crystal, symmetry, system, method, remark, result
Bi2SbTe3, P-3m1, "-4.5% uniaxial strain along [0001], other dimensions held", r2SCAN+D3(BJ), -, mean nearest-neighbour distance 3.058 angstrom; d_min(Te–first shell) 3.045 angstrom; d_max from Te to its first coordination shell 3.226 angstrom
SnAl2ZnN4, "Pm, monoclinic", "under biaxial strain of +2% in the (001) plane, other dimensions fixed", r2SCAN meta-GGA, -, mean nearest-neighbour distance 1.941 angstrom; d_min(Al–first shell) 1.893 angstrom; d_max from Al to its first coordination shell 2.035 angstrom
Sn4SeS3Te4, "Cm, monoclinic", [010]–[100] shear strain: +2.4%, r2SCAN+D3(BJ), -, mean nearest-neighbour distance 2.720 angstrom; d_min(S–first shell) 2.613 angstrom; d_max from S to its first coordination shell 2.664 angstrom
SnBa4Ge3O12, "P1, triclinic", "under biaxial strain of +2% in the (001) plane, other dimensions fixed", HSE06 hybrid DFT, -, mean nearest-neighbour distance 1.955 angstrom; d_min(Ge–first shell) 1.721 angstrom; d_max from Ge to its first coordination shell 1.821 angstrom
MgPbMn2Te4, R3m, on the lattice of MgHgMn2Te4, HSE06 hybrid DFT, -, mean nearest-neighbour distance 2.763 angstrom; mean distance between the lead site and the 4 closest atoms 3.058 angstrom
HfAu4Cd, C2/m, on the lattice of HfAu4Zn, DFT (PBEsol), -, mean nearest-neighbour distance 2.793 angstrom; mean distance between the cadmium site and the 10 closest atoms 2.858 angstrom
HgPb2S2Br2, "C2/m, monoclinic", in the unit cell of Pb2HgS2I2, rev-vdW-DF2, -, mean nearest-neighbour distance 2.724 angstrom; mean distance between the bromine site and the 6 closest atoms 3.483 angstrom
Ni7V2, "C2/m, monoclinic", in the unit cell of Ta2Ni7, r2SCAN meta-GGA, -, mean nearest-neighbour distance 2.374 angstrom; mean distance between the vanadium site and the 16 closest atoms 2.775 angstrom
Pb3Cd3LaCe, "P-4m2, tetragonal", "under biaxial strain of +2.4% in the (100) plane, other dimensions fixed", r2SCAN meta-GGA, -, mean nearest-neighbour distance 3.387 angstrom; d_min(Pb–first shell) 3.372 angstrom; d_max from Pb to its first coordination shell 3.516 angstrom
Al4CaBaSe4Te4, "C222, orthorhombic", "[010] axis strained by +1.5%, remaining dimensions unchanged", r2SCAN meta-GGA, -, mean nearest-neighbour distance 2.605 angstrom; d_min(Al–first shell) 2.386 angstrom; d_max from Al to its first coordination shell 2.659 angstrom
GaY2Sc2N5, "R-3m, rhombohedral", in the unit cell of Sc2In2GaN5, HSE06 hybrid DFT, -, mean nearest-neighbour distance 2.234 angstrom; mean distance between the yttrium site and the 6 closest atoms 2.326 angstrom
Fe4CoAl2, R-3m, on the lattice of Fe4CoGa2, DFT (PBEsol), -, mean nearest-neighbour distance 2.400 angstrom; mean distance between the aluminum site and the 14 closest atoms 2.631 angstrom
W2AlNaO8, "P-3m1, trigonal", in the unit cell of InAlW2O8, HSE06 hybrid DFT, -, mean nearest-neighbour distance 1.886 angstrom; mean distance between the sodium site and the 20 closest atoms 3.418 angstrom
VZn2Se4, "I-4, tetragonal", "under biaxial strain of +2.4% in the (001) plane, other dimensions fixed", r2SCAN meta-GGA, -, mean nearest-neighbour distance 2.398 angstrom; d_min(V–first shell) 2.366 angstrom; d_max from V to its first coordination shell 2.366 angstrom
Sr2Mg2SiGe, Pmc21, on the lattice of Ba2Mg2SiGe, r2SCAN meta-GGA, -, mean nearest-neighbour distance 3.024 angstrom; mean distance between the strontium site and the 16 closest atoms 3.714 angstrom
CaSiP2O8, C2/c, "-3.6% uniaxial strain along [001], other dimensions held", r2SCAN meta-GGA, -, mean nearest-neighbour distance 1.607 angstrom; d_min(P–first shell) 1.499 angstrom; d_max from P to its first coordination shell 1.548 angstrom
Pt3TeSe3S2, "Cm, monoclinic", "under biaxial strain of -4.5% in the (010) plane, other dimensions fixed", DFT (PBEsol), -, mean nearest-neighbour distance 2.430 angstrom; d_min(Pt–first shell) 2.364 angstrom; d_max from Pt to its first coordination shell 2.591 angstrom
VSeS, R-3m, on the lattice of TaSeS, r2SCAN+D3(BJ), -, mean nearest-neighbour distance 2.451 angstrom; mean distance between the vanadium site and the 6 closest atoms 2.451 angstrom
InLi6Ba2, "P-3m1, trigonal", -3% [0001] uniaxial strain, r2SCAN meta-GGA, "doubtful: the k-mesh, or the interpolation on it, may be too coarse", mean nearest-neighbour distance 3.118 angstrom; d_min(Li–first shell) 2.980 angstrom
Xe, "Im-3m, cubic", [001]–[110] shear strain: +1.2%, HSE06+D3, -, mean nearest-neighbour distance 4.534 angstrom
Ga6AsP5, C222, "+1.6% uniaxial strain along [010], other dimensions held", r2SCAN meta-GGA, -, mean nearest-neighbour distance 2.380 angstrom; d_min(Ga–first shell) 2.373 angstrom; d_max from Ga to its first coordination shell 2.439 angstrom
OsMn2Si, "F-43m, cubic", in the unit cell of Mn2FeSi, DFT (PBEsol), -, mean nearest-neighbour distance 2.404 angstrom; mean distance between the osmium site and the 8 closest atoms 2.404 angstrom
VRu3, P63/mmc, +3.6% shear strain between [0001] and [11-20], r2SCAN meta-GGA, -, mean nearest-neighbour distance 2.569 angstrom; d_min(Ru–first shell) 2.558 angstrom; d_max from Ru to its first coordination shell 2.757 angstrom
SrPbMgH6, P3m1, on the lattice of BaSrMgH6, HSE06 hybrid DFT, -, mean nearest-neighbour distance 2.056 angstrom; mean distance between the lead site and the 12 closest atoms 2.814 angstrom
ZnNaRb2F6, "I4/mmm, tetragonal", in the unit cell of K2NaZnF6, DFT (PBEsol), -, mean nearest-neighbour distance 2.160 angstrom; mean distance between the rubidium site and the 12 closest atoms 2.935 angstrom
1T-SiTe2, -, "[11-20] axis strained by +3%, remaining dimensions unchanged", r2SCAN+D3(BJ), -, mean nearest-neighbour distance 2.716 angstrom; d_min(Si–first shell) 2.716 angstrom; d_max from Si to its first coordination shell 2.736 angstrom
InPd6Gd2, "P-3m1, trigonal", "[0001] axis strained by +1.5%, remaining dimensions unchanged", DFT (PBEsol), -, mean nearest-neighbour distance 2.685 angstrom; d_min(Gd–first shell) 2.938 angstrom; d_max from Gd to its first coordination shell 3.532 angstrom
ZnTe, "P4_2/mnm, tetragonal", [110]–[001] shear strain: +4.5%, HSE06 hybrid DFT, -, mean nearest-neighbour distance 2.632 angstrom; d_min(Te–first shell) 2.625 angstrom; d_max from Te to its first coordination shell 2.695 angstrom
Mn2Hf3Si4, C2/m, "+2.25% biaxial strain in the (001) plane, other dimensions held", r2SCAN meta-GGA, -, mean nearest-neighbour distance 2.436 angstrom; d_min(Mn–first shell) 2.271 angstrom; d_max from Mn to its first coordination shell 2.356 angstrom
NbSe, "P-6m2, hexagonal", in the unit cell of NbS, r2SCAN meta-GGA, -, mean nearest-neighbour distance 2.524 angstrom; mean distance between the selenium site and the 6 closest atoms 2.524 angstrom
MnBSbO, Pmc21, on the lattice of MnBAsO, DFT (PBEsol), -, mean nearest-neighbour distance 1.879 angstrom; mean distance between the antimony site and the 5 closest atoms 2.421 angstrom
Zr3PbC, Cmcm, on the lattice of Zr3GaC, r2SCAN meta-GGA, -, mean nearest-neighbour distance 2.408 angstrom; mean distance between the lead site and the 8 closest atoms 2.958 angstrom